Zr2TcIr [Fm-3m] by anisotropic Eliashberg theory in r2SCAN → Tc (anisotropic Eliashberg, r2SCAN) 0.0 K
YMgRh4 [F-43m] by anisotropic Eliashberg theory in r2SCAN → Tc (anisotropic Eliashberg, r2SCAN) 1.6 K
Pd2CuH2 [I4/mmm] by anisotropic Eliashberg theory in r2SCAN → Tc (anisotropic Eliashberg, r2SCAN) 6.6 K
perovskite CaPdH3 by anisotropic Eliashberg theory in r2SCAN → Tc (anisotropic Eliashberg, r2SCAN) 0.0 K
YC2 [C2/m] by anisotropic Eliashberg theory in r2SCAN → Tc (anisotropic Eliashberg, r2SCAN) 0.0 K; vs experimental value: YC2 (CaC2 type, I4/mmm): superconducting temperature = 3.88 K (approximate, earlier report)
LaRe2Si2 [Imma] by anisotropic Eliashberg theory in r2SCAN → Tc (anisotropic Eliashberg, r2SCAN) 0.0 K
Zr2TiTc2 [I4/mmm] by anisotropic Eliashberg theory in r2SCAN → Tc (anisotropic Eliashberg, r2SCAN) 20.8 K
Zr3CdAl [Cmmm] by anisotropic Eliashberg theory in r2SCAN → Tc (anisotropic Eliashberg, r2SCAN) 7.3 K
ScAu2 [I4/mmm] by anisotropic Eliashberg theory in r2SCAN → Tc (anisotropic Eliashberg, r2SCAN) 0.0 K
CaTi4N5 [R-3m] by anisotropic Eliashberg theory in r2SCAN → Tc (anisotropic Eliashberg, r2SCAN) 11.4 K
PdH [R3m] by anisotropic Eliashberg theory in r2SCAN → Tc (anisotropic Eliashberg, r2SCAN) 32.5 K; vs experimental value: PdH (Fm-3m): superconducting temperature = 9 K (approximate, H/Pd about 1)
YC4 [Cmcm] by anisotropic Eliashberg theory in r2SCAN → Tc (anisotropic Eliashberg, r2SCAN) 0.0 K
Tc2BeSi2 [I4/mmm] by anisotropic Eliashberg theory in r2SCAN → Tc (anisotropic Eliashberg, r2SCAN) 20.8 K
CuSn3As4 [P-43m] by anisotropic Eliashberg theory in r2SCAN → Tc (anisotropic Eliashberg, r2SCAN) 2.3 K
Ca2Rh2H5 [P4/mmm] by anisotropic Eliashberg theory in r2SCAN → Tc (anisotropic Eliashberg, r2SCAN) 0.0 K
Hf2IrSi2 [P4/mbm] by anisotropic Eliashberg theory in r2SCAN → Tc (anisotropic Eliashberg, r2SCAN) 0.1 K
A15 Nb3Te by anisotropic Eliashberg theory in r2SCAN → Tc (anisotropic Eliashberg, r2SCAN) 3.9 K; vs experimental value: superconducting temperature = 2.5 K (A15)
ZrAl2B4 [Immm] by anisotropic Eliashberg theory in r2SCAN → Tc (anisotropic Eliashberg, r2SCAN) 6.8 K
Tl2Bi [P-62m] by anisotropic Eliashberg theory in r2SCAN → Tc (anisotropic Eliashberg, r2SCAN) 2.9 K
Zr5Pb3S [P6_3/mcm] by anisotropic Eliashberg theory in r2SCAN → Tc (anisotropic Eliashberg, r2SCAN) 0.0 K
Li2Ca3C4 [I4/mmm] by anisotropic Eliashberg theory in r2SCAN → Tc (anisotropic Eliashberg, r2SCAN) 3.7 K
LaIrSi2 [Cmcm] by anisotropic Eliashberg theory in r2SCAN → Tc (anisotropic Eliashberg, r2SCAN) 3.3 K; vs experimental value: superconducting temperature = 2.03 K (oC16 (CeNiSi2 type))
Sr2Ru2Rh3B4 [Fmmm] by anisotropic Eliashberg theory in r2SCAN → Tc (anisotropic Eliashberg, r2SCAN) 3.3 K
DyIr3B2 [P6/mmm] by anisotropic Eliashberg theory in r2SCAN → Tc (anisotropic Eliashberg, r2SCAN) 7.3 K
LiN [Immm] by anisotropic Eliashberg theory in r2SCAN → Tc (anisotropic Eliashberg, r2SCAN) 0.0 K
PdAu2 [Immm] by anisotropic Eliashberg theory in r2SCAN → Tc (anisotropic Eliashberg, r2SCAN) 0.0 K
Th4Si3Te2 [P-3m1] by anisotropic Eliashberg theory in r2SCAN → Tc (anisotropic Eliashberg, r2SCAN) 0.0 K
ScMo2B6 [R-3m] by anisotropic Eliashberg theory in r2SCAN → Tc (anisotropic Eliashberg, r2SCAN) 0.0 K
LaPdSi3 [I4mm] by anisotropic Eliashberg theory in r2SCAN → Tc (anisotropic Eliashberg, r2SCAN) 0.5 K; vs experimental value: superconducting temperature = 2.6 K (BaNiSn3 type)
TiCu2P [Cmcm] by anisotropic Eliashberg theory in r2SCAN → Tc (anisotropic Eliashberg, r2SCAN) 2.0 K
YScS2 [P6_3/mmc] by anisotropic Eliashberg theory in r2SCAN → Tc (anisotropic Eliashberg, r2SCAN) 1.5 K
RuZn3 [P6_3/mmc] by anisotropic Eliashberg theory in r2SCAN → Tc (anisotropic Eliashberg, r2SCAN) 0.8 K